At the HSE level, a (11-20)-oriented surface of CaAg$_2$Se$_2$ (space group P-3m1) (4.3 Å thick film) shows a calculated lowest direct band-gap energy E$_{dir}$ of 2.147 eV.
According to PET-MAD-S 1.6 (machine-learned potential), a (100)-oriented surface of TiPtAuCu (space group I-4m2) (9.7 Å thick film) has a surface energy of 1.88 J/m^2.
According to HSE, a Co substitutional on Si (Co$_{\mathrm{Si}}$) in Hf$_3$Si$_2$ (space group P4/mbm) (1-in-12 replacement) has a DOS near E$_F$ (about ±0.4 eV) of 0.528 states/eV per atom.
According to vdW-DF2, Cu substituting for Cd in BaCdOSe (space group P63mc) (1 in 8) (remark: doubtful: it includes the strain energy of another functional's geometry) has a substitution energy of 1.59 eV.
According to GGA-PBEsol, a Mo substitutional on Ga (Mo$_{\mathrm{Ga}}$) in rhombohedral lanthanum gallate (1-in-8 replacement) has a substitution energy of 1.59 eV.
At the HSE level, a (001)-oriented surface of Ta$_2$W (space group I4/mmm) (19.5 Å thick film) (remark: doubtful: it includes the strain energy of another functional's geometry) shows a surface energy of 2.79 J/m^2.
At the r²SCAN+rVV10 level, a (110)-oriented surface of cubic barium fluoride (space group Fm-3m) (4.3 Å thick film) shows an IP of 7.18 eV.
According to PET-OMAD-S (machine-learned potential), a (0001)-oriented surface of beryllium oxide (space group P6$_3$/m) (5.5 Å thick film) has a surface energy of 1.28 J/m^2.
According to GGA-PBEsol, Hf$_3$ZrN$_3$ (space group R3m) has a calculated band gap E$_g$ of 0.00 eV.
According to HSE12s, a (110)-oriented surface of half-Heusler ZrIrAs (space group F-43m) (12.9 Å thick film) has an EA of 3.72 eV.
At the HSE level, a Pd substitutional on Si (Pd$_{\mathrm{Si}}$) in stannite Cu$_2$HgSiTe$_4$ (space group I-42m) (1-in-4 replacement) (remark: doubtful: the run may have ended in a false, metastable or unconverged electronic or spin state) shows a calculated occupied-unoccupied gap of 0.000 eV.
According to HISS, V$_3$FeN (space group Cmcm) has a DOS near E$_F$ (about ±0.4 eV) of 0.512 states/eV per atom.
At the HSE level, a (100)-oriented surface of CaScPt$_2$Al (space group I-4m2) (8.3 Å thick film) shows a work function Φ of 3.37 eV.
At the r²SCAN level, a Mo substitutional on Sn (Mo$_{\mathrm{Sn}}$) in cadmium stannate (space group Pbam) (1-in-4 replacement) (remark: doubtful: the moment doesn't fit the electron count, so bands are partly filled on this k-mesh) shows a calculated largest gap near E$_F$ of 1.341 eV and a calculated occupied-unoccupied gap of 0.000 eV.
At the LDA level, a (101)-oriented surface of U$_2$BiN$_2$ (space group I4/mmm) (3.7 Å thick film) shows a DOS near E$_F$ (about ±0.2 eV) of 2.832 states/eV per atom, a DOS spin polarization near E$_F$ of 96.82 % and a largest atomic spin magnetic moment of 1.185 Bohr magnetons.
According to GGA-PBEsol, a film, in (0001) orientation, of InSn$_3$ (thickness ≈ 11 Å, Pb substituted for the outermost In) has a mean nearest-neighbor separation of 3.245 Å, a thickness d from the bottommost to the topmost atom of 8.558 Å and a nearest-neighbor distance between a substituted site and the rest of the film of 3.335 Å.
At the HSE level, a (010)-oriented surface of IrSb$_2$ (space group P2$_1$/c) (9.8 Å thick film) (remark: doubtful: it includes the strain energy of another functional's geometry) shows a surface energy of 1.28 J/m^2.
According to GGA-PBEsol, a (100)-oriented surface of Li$_2$AgAsS$_4$ (space group I-42m) (11.1 Å thick film) has a calculated lowest direct band-gap energy E$_{dir}$ of 1.248 eV.
At the LDA+U level, a (11-20)-oriented surface of MnNiF$_6$ (space group R-3) (9.9 Å thick film) shows a total magnetic moment per atom of 0.62 Bohr magnetons per atom.
According to HSE06+D3, BiSb$_3$S$_2$Se$_2$Te$_2$ (space group Pm) has a calculated band gap E$_g$ of 0.54 eV.
At the HSE12 level, Sb$_6$S$_2$Te$_7$ (space group C2/m) shows a calculated lowest direct band-gap energy E$_{dir}$ of 0.658 eV and a hole conductivity effective mass (directional harmonic mean) of 0.549 mₑ.
At the r²SCAN-L level, Ir$_3$InAl$_2$ (space group P4/mmm) shows a DOS near E$_F$ (about ±0.4 eV) of 0.254 states/eV per atom.
At the r²SCAN+rVV10+SOC level, MgPb$_2$SSe$_2$ (space group P3m1) shows a calculated lowest direct band-gap energy E$_{dir}$ of 0.588 eV.
According to PET-MAD-S 1.6 (machine-learned potential), RhPtPd$_2$Ga$_2$ (space group Pmc2$_1$) (remark: without LO-TO splitting) has a highest Γ-point phonon frequency of 236 cm-1.
According to PET-MAD-S 1.6 (machine-learned potential), Al substituting for Si (next to 4 Ir and 1 Si) in La2Ir3RhSi4 (space group C222) (1 in 12) has a substitution energy of 0.33 eV.
At the GGA-PBEsol level, a Pb substitutional on Ir (Pb$_{\mathrm{Ir}}$) in Ti$_3$IrO (space group Cmcm) (1-in-6 replacement) shows a DOS near E$_F$ (about ±0.4 eV) of 0.737 states/eV per atom.
According to PBEsol+SOC, a (0001)-oriented surface of dysprosium oxyfluoride (space group R-3m) (12.6 Å thick film) has a calculated band gap E$_g$ of 0.00 eV.
At the OFR2 level, Ti4NbMo3C4 (space group R3m) shows a DOS near E$_F$ (about ±0.4 eV) of 0.795 states/eV per atom.
At the r²SCAN level, Sb substituting for Po in PoO2 (space group Fm-3m) (1 in 16) shows a total spin magnetic moment of the cell of 1 Bohr magnetons and a largest atomic spin magnetic moment of 0.241 Bohr magnetons.
At the PBEsol+DMFT level, Ir substituting for Rh in HfRhNi2 (space group P4/mmm) (1 in 8) shows a largest paramagnetic-state d-shell local moment at long times of 0.160 Bohr magnetons and a max. d-shell μ$_{inst}$ of 1.185 Bohr magnetons.
At the TASK level, a 2D sheet of Te$_2$Se (space group R3m) (1L) (remark: doubtful) shows an IP of 5.82 eV.
According to r²SCAN, the (110) surface of Sn2GeSi2 (space group C2/m) (8.2 Å film, hydrogen-capped) has an EA of 3.29 eV.